Simulation summary

Within r2SCAN, Ag substituting for Cu (site 2 of 2) in BaCu3O4 (Cmmm) (1 in 12) is found to have a lattice parameter a of 5.558 Å, a b-axis length of 11.05 Å, a unit-cell parameter c of 3.944 Å, a ⟨dNN⟩ (dopant site, 4-fold coordination) of 2.087 Å and a change in cell volume per atom of 1.313 %. Within r2SCAN, FePd5Au2 (I4/mmm, tetragonal) is found to have a lattice parameter a of 5.660 Å and a unit-cell parameter c of 7.650 Å. Within rVV10, the (10-10) face of Cs2KI3 (P-3m1, trigonal) (13.6 Å thick) is found to have an EA of 2.7 eV. Within HSE12s, substitutional Cu on the Ni site in NiBiTe (Pmn2_1, orthorhombic) (1 of 8 replaced) is found to have a density of states within about 0.4 eV of the Fermi energy of 0.388 states/eV per atom. A neutral vacancy on the Ta sublattice (next to 12 Fe, 3 Ga and 1 Nb) in Ta2NbFe8Ga (P3m1, trigonal) (periodic cell with 36 atoms) was studied in r2SCAN (remark: doubtful), where its density of states within about 0.4 eV of the Fermi energy equals 0.890 states/eV per atom, its near-EF spin polarization equals -4.91 % and its highest spin moment of any atom equals 2.356 μ_B. Within r²SCAN+SOC, substitutional vanadium on the Ta site in TaNi (P4/nmm, tetragonal) (1 of 16 replaced) (remark: doubtful: it includes the strain energy of another functional's geometry) is found to have a substitutional energy of 0.4 eV. Within HSE06, Cu2AgInP2O8 (C2/m, monoclinic) is found to have a ΔHf of -1.6 eV atom⁻¹. Within r2SCAN, the (001) surface of Co8Ga (I4/mmm) (7.0 Å film) is found to have a magnetization M of 1.6 μB/atom. Within DD-r²SCANH, CaTiP2O8 (C2/m, monoclinic) is found to have a calculated width of the largest electronic gap close to EF of 5.668 eV and a calculated HOMO-LUMO energy gap ΔEHL of 5.668 eV. Li2ScSbS4 (P2/m) was studied in HSE06, where its ΔHf equals -1.3 eV atom⁻¹. Within PET-MAD-S 1.6 (machine-learned potential), Mo3PtSe4Te4 (R3m, rhombohedral) is found to have a volume per atom of 23 Å³ per atom. Within PBEsol, Cs2CaZn2Se2S2 (C2/m, monoclinic) is found to have a bulk modulus of 28 GPa.